Crystal & Theory & Calculated smallest direct gap [eV] \\
\hline
double perovskite Ba2YBiO6 & GGA-PBE & 2.078 \\